Computed values

HSE12s run on Ca4Pd2N (I4/mmm, tetragonal) finished: density of states within about 0.4 eV of the Fermi level = 0.385 states/eV per atom
N12-SX run on NaBaAgSnSe4(100) surface (I-4, tetragonal), 7.4 Å film finished: electron affinity = 3.25 eV
DFT (LDA) run on Sc2NO (C2/c), (110) surface, 9.5 Å film finished: density of states within about 0.2 eV of the Fermi level = 0.388 states/eV per atom
DFT-PBEsol run on LuOH (R-3m, rhombohedral) finished: electron effective mass = 0.69 electron masses
DFT-HSE06 run on HgZnSe2 (P-4m2, tetragonal), B substituting for Zn, 1 in 8 finished: substitution energy = 3.49 eV
DFT-r2SCAN run on MgSnIn4Se8 (R3m, rhombohedral), neutral Mg-on-In antisite (4-fold site), 28-atom cell finished: mean outward shift of the defect site's first shell of neighbours = -0.007 Å, largest shift of a host atom = 0.112 Å
vdW-DF-C09 run on La2AgIr3Ge4 (C222), neutral La interstitial, 30-atom cell finished: density of states within about 0.4 eV of the Fermi level = 0.546 states/eV per atom
DFT-PBEsol run on Cu3Au-type TiPt3, Y substituting for Pt, 1 in 24 finished: substitution energy = 1.27 eV